- the reaction H2* → 2 H* on Ru(10-15) precovered with 1.8 chd per nm², 1.69 nm² cell, chd: 1,3-cyclohexadiene: harmonic transition-state theory on r²SCAN+rVV10//rev-vdW-DF2 (remark: the same calculation in rev-vdW-DF2 missed its lab check on clean surfaces' barriers) log10 of the backward rate constant in s⁻¹ (300 °C, per site at unit coverages) 6.3, log10 of the reaction probability per collision from the gas (300 °C, if the layer doesn't block it) 0.0
- initially bare HfO2(-111) (monoclinic phase) + 5.3 HF/nm² adsorbed, 1.31 nm² surface cell: HSE06//r²SCAN+rVV10 (remark: a rebuilt layer, which a real surface needn't reach) shift of the vacuum level from the unmodified surface (against the potential deep in the slab) 0.12 eV
- TiSi2 (Cmcm), interstitial Ru: RPBE on r²SCAN geometries (remark: not checked against measurements) solution energy (against bulk Ru) 0.74 eV
- In_As near the HfO2/InAs(001) interface with In termination of the InAs, 1.1 Å into the InAs from interface 2, the lower cation-terminated (001) face of InAs against HfO2, at a site bonded to 4 In: TASK (remark: one site in one model; a metastable level in HSE06; includes a wider rearrangement of the stack; not converged with the cell's size; its depth differs with its charge; the same calculation in HSE06 missed its lab check) transition level above valence band of InAs (+2/+1) 0.33 eV
- supported Zn_6 cluster on a graphene sheet, best structure from the search, no reaction with the substrate: r²SCAN+rVV10 (remark: this method missed its lab check; a larger cell may hold a lower, longer shape) binding energy per atom against isolated adatoms (positive if bound) 0.34 eV, energy to detach one atom as an isolated adatom 0.42 eV, energy per atom relative to the bulk metal 1.20 eV, binding energy per atom against free atoms (positive if bound) 0.48 eV, energy to split into adsorbed clusters of 4 and 2 atoms 0.65 eV, energy to split into adsorbed clusters of 3 and 3 atoms 1.01 eV
- bare Cu2O(111), etch step SF4(g) → F (on 1 Cu) + SF3 (on 1 O), with the surface's Cu-Cu, Cu-Cu, Cu-Cu, Cu-Cu and Cu-Cu formed, and Cu-Cu, Cu-Cu, Cu-Cu, Cu-Cu and Cu-Cu parted (SF4 breaking its S-F bond), 1.24 nm² cell: rev-vdW-DF2//r²SCAN+rVV10 (remark: not checked against measurements; the reference surface relaxed to a lower form; the surface is metastable, as it has a lower form) adsorption energy before reaction (negative if bound) -0.75 eV, reaction energy (from the separated reactants to the product) -0.85 eV
- titanium aluminide (P4/mmm), L1_0 structure, deformed only along the normal to (100), lattice in the plane held: r2SCAN meta-GGA (remark: run without spin, though a magnetic state lies lower at the highest stress) true tensile stress (at 1.2% tensile strain) 2.24 GPa, true tensile stress (at 3% tensile strain) 5.45 GPa, true tensile stress (at 6% tensile strain) 10.3 GPa, true tensile stress (at 9% tensile strain) 14.5 GPa, true tensile stress (at 12% tensile strain) 17.9 GPa, true tensile stress (at 15% tensile strain) 20.7 GPa
- Ga2O3 in the amorphous state, O atom (bonded to 3 Ga at 1.85 to 1.86 Å), pristine, quenched model 7: HSE06 on r²SCAN geometries (remark: such values missed their lab check; a learned potential made the glass) quadrupole coupling C_Q of ¹⁷O 3.81 MHz
- transfer of one hydrogen atom from CH3CH2I* to the surface, leaving CH2CH2I*, on Mo(110) initially covered with 2.3 EtCp groups/nm², surface cell area 1.75 nm²: rev-vdW-DF2 (remark: this method missed its lab check on clean surfaces' barriers; the path may rise further; any barrier to entering the layer is left out; only an estimate, as no saddle converged; a reactant or product has no intact minimum; further bonds break past the saddle) energy of the transition state relative to the gas-phase reactant -0.48 eV
- gaseous NiCl2(cod), name: dichloro(1,5-cyclooctadiene)nickel: binary-encounter-Bethe (BEB) theory on Hartree-Fock orbitals with an ωB97M-V threshold (remark: not checked against measurements) total electron-impact ionization cross section at 10 eV 0.0524 Å²
- magnesium oxide, Al_Mg–Ga_Mg complex, charge 0, atom: Ga with 6 O at 2.28 to 2.34 Å and 5 Mg at 2.93 to 2.95 Å, part of the defect: r2SCAN meta-GGA Bader charge of Ga (ground state) 0.73 e
- cubic boron nitride, Co_B, charge +1, spin 1/2, about Cs symmetry, nucleus: N with 4 B at 1.54 to 1.57 Å, 3.97 Å from the atom with the most spin: DD-PBE0 on HSE06 geometries isotropic ¹⁴N hyperfine coupling a 4.22 MHz, axial ¹⁴N hyperfine coupling b (A∥ = a + 2b) 0.93 MHz, quadrupole coupling eQVzz/h of ¹⁴N -0.29 MHz, net spin on the atom (in its Voronoi cell) 0.014 electrons
- Zr-site Ti in amorphous Cu50Zr50, sample mean, one value per site: PBEsol on r²SCAN geometries (remark: not checked against measurements; a learned potential made the glass; the electronic state varies in some hops; only 1 site gave a value; sites were chosen for an easy hop of the host's atom) barrier to hop into a neighbouring Zr vacancy 0.43 eV
- Cu6Sn5 (C2/c), η′-phase structure, axes b < c < a, β = 98°, in shear on (110) along [1-10], other stresses relaxed: r2SCAN meta-GGA distance between the Cu-Sn neighbours that the load stretches most (at 17.5% shear strain) 3.383 Å, distance between the Cu-Sn neighbours that the load stretches most (at 19.2% shear strain) 3.489 Å, distance between the Cu-Sn neighbours that the load stretches most (at 21% shear strain) 3.605 Å
- amorphous In-Ga-Zn oxide (In:Ga:Zn = 3:1:1), In atom (bonded to 5 O at 2.03 to 2.48 Å), defect-free, quenched sample 5: r2SCAN meta-GGA (remark: such values missed their lab check, which had only other elements; a learned potential made the glass) quadrupole coupling C_Q of ¹¹⁵In 272 MHz, field-gradient asymmetry η 0.38
- hydroxylated wurtzite ZnO(0001), with 5.6 bridging OH per nm², surface Zn atom (bonded to 4 O, and to Cl of the adsorbate; 1.2 Å below the adsorbate-free surface's top heavy atom; one of 2 alike) beside reacted Cl2 (split into Cl (on Zn) and Cl (on O and Zn)), coverage 0.92 per nm²: r²SCAN ΔSCF on r²SCAN+rVV10 geometries (remark: its lab check passed, but had no case like this; the slab has an unscreened polarization field; the slab's own field lowers the top's lines by roughly 0.2 eV against the substrate's; other products may be lower) core-level Zn 2p3/2 binding-energy shift (relative to the substrate's own line) 0.21 eV, initial-state part of the Zn 2p3/2 shift (relative to the substrate's own line) -0.05 eV